DFT results

TiGeO4 in #65, +0.75% uniaxial strain along [001] by r²SCAN -> mean atomic volume 10.0 Å^3/atom